First-principles data

[r²SCAN] InGaZnO4 in a low-density amorphous state at 5.53 g/cm³, O atom (bonded to 1 In, 1 Ga and 1 Zn; to 2 In, 1 Ga and 1 Zn without the defect; 1.72 Å from the defect) at an O vacancy (charge +2; the missing O was bonded to 2 Ga and 1 Zn; nearest metals Ga at 1.8 Å, Zn at 2.0 Å, Ga at 2.1 Å, Ga at 3.3 Å and Ga at 3.7 Å) (remark: not checked against measurements; a learned potential made the glass; without the cell's charged background, about 0.2 eV higher per unit of positive charge; with the core hole its sign may differ): O 1s binding energy shift in the initial-state approximation, relative to the O mean in the pristine film = 0.10 eV, O 1s BE shift (initial state only, same atom, defective minus pristine) = 0.50 eV
[r²SCAN] amorphous InGaZnO_x (In/Ga/Zn molar ratio 1/3/2), O atom (bonded to 2 Ga and 1 Zn; 2.47 Å from the defect) at an O vacancy holding one H (charge -1; as H on metal; the missing O was bonded to 2 In and 1 Ga; nearest metals Ga at 1.8 Å, In at 1.8 Å, In at 2.0 Å, Ga at 3.2 Å and Ga at 3.2 Å) (remark: not checked against measurements; a learned potential made the glass; it may ionize in a larger cell; metals trap two of the electrons, and in HSE06 such forms are almost never as stable as charge +1; without the cell's charged background, about 0.2 eV higher per unit of positive charge; with the core hole its sign may differ): O 1s binding energy shift in the initial-state approximation, relative to the O mean in the pristine film = 0.12 eV, O 1s BE shift (initial state only, same atom, defective minus pristine) = -0.23 eV
[r²SCAN] amorphous In-Ga-Zn oxide (In:Ga:Zn = 4:2:3), O atom (bonded to 2 In and 1 Zn; 2.97 Å from the defect) at interstitial H (charge +1; as a hydroxyl; nearest metals Ga at 2.4 Å, In at 2.7 Å, Ga at 2.8 Å, In at 2.8 Å and In at 2.8 Å) (remark: not checked against measurements; a learned potential made the glass; without the cell's charged background, about 0.2 eV higher per unit of positive charge; with the core hole its sign may differ): O 1s binding energy shift in the initial-state approximation, relative to the O mean in the pristine film = -0.20 eV, O 1s BE shift (initial state only, same atom, defective minus pristine) = 0.21 eV
[r²SCAN] amorphous InGaZnO_x (In/Ga/Zn molar ratio 1/1/2), O atom (bonded to 3 In; 3.39 Å from the defect) at an O vacancy holding one H (charge -1; as H on metal; the missing O was bonded to 1 In, 1 Ga and 2 Zn; nearest metals Zn at 1.9 Å, Zn at 1.9 Å, In at 2.5 Å, Ga at 2.9 Å and In at 3.4 Å) (remark: not checked against measurements; a learned potential made the glass; it may ionize in a larger cell; metals trap two of the electrons, and in HSE06 such forms are almost never as stable as charge +1; includes a lasting rearrangement of the glass; without the cell's charged background, about 0.2 eV higher per unit of positive charge; with the core hole its sign may differ): O 1s binding energy shift in the initial-state approximation, relative to the O mean in the pristine film = -0.57 eV, O 1s BE shift (initial state only, same atom, defective minus pristine) = -0.30 eV
[r²SCAN] amorphous In-Ga-Zn oxide (In:Ga:Zn = 2:1:2), O atom (neighbours Ga at 1.82 Å (which has 4 O), Ga at 1.85 Å (5 O), Zn at 2.10 Å (5 O); 3.34 Å from the defect) at an O vacancy holding one H (charge +1; as H on metal; the missing O was bonded to 2 In and 2 Zn; nearest metals In at 2.1 Å, In at 2.3 Å, Zn at 2.5 Å, Zn at 3.1 Å and In at 3.7 Å) (remark: not checked against measurements; a learned potential made the glass; without the cell's charged background, about 0.2 eV higher per unit of positive charge; with the core hole its sign may differ): O 1s binding energy shift in the initial-state approximation, relative to the O mean in the pristine film = -0.51 eV, O 1s BE shift (initial state only, same atom, defective minus pristine) = -0.53 eV
[r²SCAN] amorphous InGaZnO_x (In/Ga/Zn molar ratio 2/1/1), O atom (bonded to 2 Ga and 1 Zn; 3.18 Å from the defect) at an O vacancy holding one H (charge +1; as H on metal; the missing O was bonded to 2 In and 1 Ga; nearest metals In at 2.1 Å, In at 2.1 Å, Ga at 2.8 Å, Zn at 3.7 Å and Ga at 3.9 Å) (remark: not checked against measurements; a learned potential made the glass; includes a lasting rearrangement of the glass; without the cell's charged background, about 0.2 eV higher per unit of positive charge; with the core hole its sign may differ): O 1s binding energy shift in the initial-state approximation, relative to the O mean in the pristine film = 0.28 eV, O 1s BE shift (initial state only, same atom, defective minus pristine) = -0.07 eV
[r²SCAN] amorphous InGaZnO_x (In/Ga/Zn molar ratio 4/1/1), O atom (bonded to 3 In and 1 Ga; 2.52 Å from the defect) at interstitial H (charge -1; as H on metal; nearest metals Zn at 1.8 Å, In at 1.8 Å, In at 2.8 Å, Ga at 2.9 Å and In at 3.0 Å) (remark: not checked against measurements; a learned potential made the glass; usually not the lowest form at this charge; without the cell's charged background, about 0.2 eV higher per unit of positive charge; with the core hole its sign may differ): O 1s binding energy shift in the initial-state approximation, relative to the O mean in the pristine film = 0.65 eV, O 1s BE shift (initial state only, same atom, defective minus pristine) = -0.10 eV
[r²SCAN] amorphous Ga2O3 (a-Ga2O3), O atom (bonded to 3 Ga; 3.20 Å from the defect) at an O vacancy (charge +2; the missing O was bonded to 2 Ga; nearest metals Ga at 2.4 Å, Ga at 2.7 Å, Ga at 3.0 Å, Ga at 3.3 Å and Ga at 3.5 Å) (remark: not checked against measurements; a learned potential made the glass; without the cell's charged background, about 0.2 eV higher per unit of positive charge; with the core hole its sign may differ): O 1s binding energy shift in the initial-state approximation, relative to the O mean in the pristine film = 0.06 eV, O 1s BE shift (initial state only, same atom, defective minus pristine) = -0.23 eV